| Compound | System | Functional | Remark | Result |
|---|---|---|---|---|
| H-passivated AlN(0001) | reaction GeH4(g) + H* → GeH3* + H2(g) (exchange with a surface group; the molecule's H atom bonds to the surface group's H atom, and the rest of the molecule stays on the surface) at a surface Al atom, H coverage of 3/4 monolayer, surface supercell of 1.00 nm² | HSE06-D3(BJ)//r²SCAN+rVV10 | not checked against measurements | adsorption energy of the reactant before it reacts (negative values mean binding) -1.07 eV; reaction energy from separated reactants to separated products -0.92 eV; reaction energy to the adsorbed product state, referenced to the separated reactants, before desorption -1.36 eV; energy of desorption of the gaseous product 0.44 eV |
| amorphous TiO2 substrate (OH coverage 4.1 nm⁻²) on which Mo(CO)6 has reacted to give surface-bound Mo(CO)5 and free CO | H2 adsorbed, surface cell area 1.46 nm², p = 10 Pa | transition-state theory on HSE06-D3(BJ)//r²SCAN+rVV10 | not checked against measurements; one patch of a glass that a learned potential made | log10 of the equilibrium fractional coverage by the intact molecule at 250 °C, ignoring reactions -7.2 |
| Cl2 adsorbed on bare TiN(100) | coverage 0.86 per nm², reacted: split into 2 × Cl (on Ti), 1 Cl-Cl bond opened | rev-vdW-DF2 | the same calculation in r2SCAN+rVV10 missed its lab check | energy change on reactive adsorption of the gas-phase molecule (negative if exothermic) -4.95 eV |
| unsupported (101) nanosheet comprising 6 cationic layers of orthorhombic Pca21-Hf0.5Zr0.5O2 | (1×2) slab polarized along c, alternating planes of hafnium and zirconium, 1 O²⁻ per 74 Å² cell taken from the negative face and placed on the positive face | r²SCAN+rVV10 | not checked against measurements | vertical distance from cation layer 1 to cation layer 2, counted from the surface with positive bound charge 1.463 Å; vertical distance from cation layer 2 to cation layer 3, counted from the surface with positive bound charge 1.980 Å; vertical distance from cation layer 3 to cation layer 4, counted from the surface with positive bound charge 1.791 Å; vertical distance from cation layer 4 to cation layer 5, counted from the surface with positive bound charge 1.865 Å; vertical distance from cation layer 5 to cation layer 6, counted from the surface with positive bound charge 1.680 Å |